First-principles data

- bare Ru(0001) against SiOCH (modelled by methylated amorphous SiO2 with 2.8 Si-CH3 and 1.4 OH per nm²), initial uptake of RuO4 with no inhibitor, precursor pressure of 10 Pa: transition-state theory on rev-vdW-DF2//r2SCAN+rVV10 (no better than guessing on published processes) (remark: this method missed its lab check on sticking probabilities; first steps on ideal surfaces, not a film's selectivity; one patch of a glass that a learned potential made; the slab may have a lower form; this approach missed its lab check on selectivity; uptake on Ru(0001) may be too high; uptake on SiOCH may be too low) lg of the substrate-to-substrate uptake rate ratio, Ru(0001) divided by SiOCH, T = 150 °C 13.8, lg of the substrate-to-substrate uptake rate ratio, Ru(0001) divided by SiOCH, T = 250 °C 11.9, lg of the substrate-to-substrate uptake rate ratio, Ru(0001) divided by SiOCH, T = 350 °C 10.6